DFT results

Cu5RuO4 [P21/m] by DFT-r2SCAN (remark: the magnetic order is undecided) → maximum local moment m_max 1.08 Bohr magnetons, magnetization 0.00 T, unsigned degree of spin polarisation at EF 0.00 %, magnetic energy difference ΔE = E_other − EFM (lowest-energy other order) -52 meV per magnetic atom
CoMnSe3 [P6322] by r2SCAN+rVV10 (remark: the magnetic order is undecided) → maximum local moment m_max 3.92 Bohr magnetons, magnetization 0.49 T, unsigned degree of spin polarisation at EF 89 %, magnetic energy difference ΔE = E_other − EFM (lowest-energy other order) 43 meV per magnetic atom
Rh3WO8 [Immm] by DFT-r2SCAN (remark: the magnetic order is undecided) → maximum local moment m_max 0.24 Bohr magnetons, magnetization 0.00 T, unsigned degree of spin polarisation at EF 0.00 %, magnetic energy difference ΔE = E_other − EFM (lowest-energy other order) -4 meV per magnetic atom
NaCu2ScF8 [C2/m] by r2SCAN+U (remark: the magnetic order is undecided) → maximum local moment m_max 0.82 Bohr magnetons, magnetization 0.00 T, magnetic energy difference ΔE = E_other − EFM (lowest-energy other order) 0.0 meV per magnetic atom